| crystal | space group | system | method | total magnetic moment per atom [μB/atom] |
|---|---|---|---|---|
| MnZnO3 | R-3 | - | PBEsol | 0.00 |
| iron digermanide | Fmmm | ε_biax = +2% in the (001) plane | PBE | 0.00 |
| Cr2YLaO6 | R3 | at 5 GPa | LDA+U | 0.00 |
| FeAu2Ni | P4/mmm | - | r2SCAN | 0.86 |